{"compound": "film of Ir(001) on scheelite-type SrMoO4(112)", "method": "r2SCAN+rVV10", "separation between the metal and substrate slabs [Å]": 1.50}
{"compound": "film of Pt(111) on Si-terminated X1 oxyorthosilicate-type La2SiO5(010)", "method": "r2SCAN+rVV10", "separation between the metal and substrate slabs [Å]": 2.04}
{"compound": "Ir(111) on Ti2N(110) (anti-rutile structure)", "method": "r2SCAN+rVV10", "separation between the metal and substrate slabs [Å]": 1.72}
{"compound": "Al(111) on SnO(001) (litharge structure)", "method": "r2SCAN+rVV10", "separation between the metal and substrate slabs [Å]": 2.74}
{"compound": "film of CuAu(101) on wurtzite-type ZnO(10−10)", "method": "r2SCAN+rVV10", "separation between the metal and substrate slabs [Å]": 2.19}
{"compound": "film of Zr(0001) on zircon-type HfSiO4(100)", "method": "r2SCAN+rVV10", "separation between the metal and substrate slabs [Å]": 1.78}
{"compound": "film of Tl(0001) on rutile-type SnO2(110)", "method": "r2SCAN+rVV10", "separation between the metal and substrate slabs [Å]": 1.90}
{"compound": "film of Cr(110) on GeO2(110) (rutile type)", "method": "r2SCAN+rVV10", "separation between the metal and substrate slabs [Å]": 1.48}
{"compound": "film of Pt3Sn(111) on fluorite-type ThO2(110)", "method": "r2SCAN+rVV10", "separation between the metal and substrate slabs [Å]": 2.57}
{"compound": "film of AgMg(110) on Al-terminated aluminium diboride-type AlB2(10−14)", "method": "r2SCAN+rVV10", "separation between the metal and substrate slabs [Å]": 1.81}
{"compound": "film of Ti(0001) on caesium chloride-type RuSi(110)", "method": "r2SCAN+rVV10", "separation between the metal and substrate slabs [Å]": 2.14}
{"compound": "film of Sn(100) on fluorite-type CdF2(110)", "method": "r2SCAN+rVV10", "separation between the metal and substrate slabs [Å]": 2.19}
{"compound": "film of Cu(001) on fluorite-type ThO2(111)", "method": "r2SCAN+rVV10", "separation between the metal and substrate slabs [Å]": 2.10}
{"compound": "film of Al(111) on fluorite-type CaF2(110)", "method": "r2SCAN+rVV10", "separation between the metal and substrate slabs [Å]": 2.31}
{"compound": "film of W(110) on Li-terminated γ-LiAlO2-type LiAlO2(101)", "method": "r2SCAN+rVV10", "separation between the metal and substrate slabs [Å]": 1.89}
{"compound": "film of Ir(111) on lithium metasilicate-type Li2SiO3(100)", "method": "r2SCAN+rVV10", "separation between the metal and substrate slabs [Å]": 2.59}